Simulation summary

[MEAM (force field)] MnFeNi2 in Imm2, +1% biaxial strain in the (001) plane: energy relative to the unstrained cell = 1.449 meV/atom, mean in-plane stress, positive in tension = 1.961 GPa